Q: What does r²SCAN give for the 108 O atoms in amorphous In-Ga oxide (In:Ga = 3:1) (defect-free, quenched sample 2) (remark: not checked against measurements; a learned potential made the glass)?
A: The standard deviation over atoms of the initial-state O 1s shift is 0.33 eV, the lowest initial-state O 1s binding-energy shift (relative to their mean) is -0.99 eV and the highest initial-state O 1s binding-energy shift (relative to their mean) is 0.83 eV.

Q: What does PBEsol on HSE06 geometries give for the mean line of the regular O atoms inside the amorphous HfO2 in a stack of HfO2/SiO2 on Si(001) (model 2) (remark: one small model of the interface)?
A: The standard deviation over atoms of the initial-state O 1s shift is 0.25 eV.

Task: estimate the r²SCAN result for the 96 O atoms in amorphous InGaZnO4 of low density (5.24 g/cm³) (defect-free, quenched sample 7) (remark: not checked against measurements; a learned potential made the glass).
Answer: standard deviation over atoms of the initial-state O 1s shift 0.38 eV, lowest initial-state O 1s binding-energy shift (relative to their mean) -1.04 eV and highest initial-state O 1s binding-energy shift (relative to their mean) 0.86 eV

Task: estimate the PBEsol on HSE06 geometries result for the mean line of the regular O atoms inside the amorphous In2O3 in a stack of non-crystalline HfO2 layer over a non-crystalline In2O3 underlayer (remark: one small model of the interface).
Answer: standard deviation over atoms of the initial-state O 1s shift 0.33 eV

Task: estimate the r²SCAN result for the 108 O atoms in amorphous indium-gallium oxide (2:1 In:Ga) (quenched sample no. 2, free of defects) (remark: not checked against measurements; a learned potential made the glass).
Answer: standard deviation over atoms of the initial-state O 1s shift 0.34 eV, lowest initial-state O 1s binding-energy shift (relative to their mean) -0.81 eV and highest initial-state O 1s binding-energy shift (relative to their mean) 0.73 eV

Q: What does PBEsol on HSE06 geometries give for the mean line of the regular O atoms inside the amorphous SiO2 in a stack of SiO2 on fully relaxed (001) Si0.75Ge0.25 (remark: one small model of the interface; the alloy is an ordered stand-in)?
A: The standard deviation over atoms of the initial-state O 1s shift is 0.12 eV.

Task: estimate the r²SCAN result for the 108 O atoms in Ga2O3 in the amorphous state (quenched sample no. 2, free of defects) (remark: not checked against measurements; a learned potential made the glass).
Answer: standard deviation over atoms of the initial-state O 1s shift 0.37 eV, lowest initial-state O 1s binding-energy shift (relative to their mean) -1.08 eV and highest initial-state O 1s binding-energy shift (relative to their mean) 0.86 eV

Task: estimate the r²SCAN result for the 96 O atoms in amorphous In-Ga-Zn oxide (In:Ga:Zn = 1:3:2) (defect-free, quenched sample 5) (remark: not checked against measurements; a learned potential made the glass).
Answer: standard deviation over atoms of the initial-state O 1s shift 0.43 eV, lowest initial-state O 1s binding-energy shift (relative to their mean) -0.96 eV and highest initial-state O 1s binding-energy shift (relative to their mean) 1.03 eV

Q: What does PBEsol on HSE06 geometries give for the mean line of the regular O atoms inside the amorphous SiO2 in a stack of 4H-SiC(1-100)/SiO2 interface structure (remark: one small model of the interface)?
A: The standard deviation over atoms of the initial-state O 1s shift is 0.18 eV.

Q: What does PBEsol on r2SCAN geometries give for the mean line of the regular O atoms 3 to 5.5 Å from the metal in the monoclinic HfO2(010) in a stack of monoclinic HfO2(010) between W(110) electrodes (remark: one small model of the interface)?
A: The standard deviation over atoms of the initial-state O 1s shift is 0.31 eV.

Q: What does r²SCAN give for the 99 O atoms in amorphous In-Ga-Zn oxide (In:Ga:Zn = 2:1:1) (defect-free, quenched sample 5) (remark: not checked against measurements; a learned potential made the glass)?
A: The standard deviation over atoms of the initial-state O 1s shift is 0.36 eV, the lowest initial-state O 1s binding-energy shift (relative to their mean) is -0.84 eV and the highest initial-state O 1s binding-energy shift (relative to their mean) is 0.77 eV.

Q: What does PBEsol on HSE06 geometries give for the mean line of the regular O atoms inside the amorphous SiO2 in a stack of SiO2/Si(001) (model 4) (remark: one small model of the interface)?
A: The standard deviation over atoms of the initial-state O 1s shift is 0.14 eV.

Q: What does r²SCAN give for the 84 O atoms in a-InGaZnO (In:Ga:Zn = 1:1:4) (quenched sample no. 4, free of defects) (remark: not checked against measurements; a learned potential made the glass)?
A: The standard deviation over atoms of the initial-state O 1s shift is 0.39 eV, the lowest initial-state O 1s binding-energy shift (relative to their mean) is -0.64 eV and the highest initial-state O 1s binding-energy shift (relative to their mean) is 1.42 eV.

Q: What does r²SCAN give for the 102 O atoms in a-InGaZnO (In:Ga:Zn = 4:1:1) (quenched sample no. 2, free of defects) (remark: not checked against measurements; a learned potential made the glass)?
A: The standard deviation over atoms of the initial-state O 1s shift is 0.29 eV, the lowest initial-state O 1s binding-energy shift (relative to their mean) is -0.67 eV and the highest initial-state O 1s binding-energy shift (relative to their mean) is 0.87 eV.

Q: What does PBEsol on HSE06 geometries give for the mean line of the regular O atoms inside the amorphous Al2O3 in a stack of Al2O3 on In-terminated InAs(001) (remark: one small model of the interface)?
A: The standard deviation over atoms of the initial-state O 1s shift is 0.50 eV.

Task: estimate the PBEsol on r2SCAN geometries result for the mean line of the regular O atoms 3 to 5.5 Å from the metal in the monoclinic ZrO2(010) in a stack of TiN(001)/m-ZrO2(010)/TiN(001) stack (remark: one small model of the interface; the stack has a lower, rebuilt form).
Answer: standard deviation over atoms of the initial-state O 1s shift 0.17 eV

Task: estimate the PBEsol on HSE06+D3(BJ) geometries result for the mean line of the regular O atoms inside the amorphous Al2O3 in a stack of amorphous-Al2O3/SnO(001) stack (remark: one small model of the interface).
Answer: standard deviation over atoms of the initial-state O 1s shift 0.40 eV

Q: What does r²SCAN give for the 90 O atoms in amorphous In-Ga-Zn oxide (In:Ga:Zn = 1:1:2) (defect-free, quenched sample 2) (remark: not checked against measurements; a learned potential made the glass)?
A: The standard deviation over atoms of the initial-state O 1s shift is 0.39 eV, the lowest initial-state O 1s binding-energy shift (relative to their mean) is -1.07 eV and the highest initial-state O 1s binding-energy shift (relative to their mean) is 0.83 eV.

Q: What does r²SCAN give for the 81 O atoms in amorphous indium-zinc oxide (1:3 In:Zn) (quenched sample no. 2, free of defects) (remark: not checked against measurements; a learned potential made the glass)?
A: The standard deviation over atoms of the initial-state O 1s shift is 0.27 eV, the lowest initial-state O 1s binding-energy shift (relative to their mean) is -0.74 eV and the highest initial-state O 1s binding-energy shift (relative to their mean) is 0.61 eV.

Task: estimate the r²SCAN result for the 98 O atoms in amorphous In-Ga-Zn oxide (In:Ga:Zn = 2:2:1) (defect-free, quenched sample 7) (remark: not checked against measurements; a learned potential made the glass).
Answer: standard deviation over atoms of the initial-state O 1s shift 0.37 eV, lowest initial-state O 1s binding-energy shift (relative to their mean) -0.79 eV and highest initial-state O 1s binding-energy shift (relative to their mean) 1.21 eV

Q: What does PBEsol on r2SCAN geometries give for the mean line of the regular O atoms 3 to 5.5 Å from the metal in the orthorhombic Hf0.5Zr0.5O2 in a stack of orthorhombic Hf0.5Zr0.5O2 between TiN(111) electrodes with 5.6 more O per nm² (remark: one small model of the interface; the oxide has a head-to-head domain wall)?
A: The standard deviation over atoms of the initial-state O 1s shift is 0.37 eV.

Task: estimate the PBEsol on HSE06 geometries result for the mean line of the regular O atoms inside the amorphous Si2N2O in a stack of Si2N2O on Si(001) (remark: one small model of the interface).
Answer: standard deviation over atoms of the initial-state O 1s shift 0.11 eV

Task: estimate the r²SCAN result for the 96 O atoms in a-InGaZnO (In:Ga:Zn = 4:2:3) (quenched sample no. 6, free of defects) (remark: not checked against measurements; a learned potential made the glass).
Answer: standard deviation over atoms of the initial-state O 1s shift 0.34 eV, lowest initial-state O 1s binding-energy shift (relative to their mean) -0.94 eV and highest initial-state O 1s binding-energy shift (relative to their mean) 0.78 eV

Q: What does PBEsol on HSE06 geometries give for the mean line of the regular O atoms inside the amorphous HfO2 in a stack of HfO2-covered Si(001) (remark: one small model of the interface)?
A: The standard deviation over atoms of the initial-state O 1s shift is 0.27 eV.